- atomic Cl adsorbed on α-cristobalite SiO2(101) with 4.9 Si-CH3 per nm², coverage 0.61 per nm²: r²SCAN+rVV10 (remark: at best metastable, as a reacted form is lower in r2SCAN+rVV10) shortest bond from adsorbate Cl to surface H 1.73 Å